Simulation summary

hybrid DFT (HSE06) run on cubic AgTi4Te8 [F-43m] finished: theoretical Eg = 0.00 eV
DFT (r2SCAN) run on TiMo5 [Cmmm] finished: theoretical Eg = 0.00 eV
hybrid DFT (HSE06) run on tetragonal CaAgRhF6 [P4_2nm] finished: theoretical Eg = 3.85 eV
hybrid DFT (HSE06) run on monoclinic C15H21BrO2 [P2_1] finished: theoretical Eg = 5.02 eV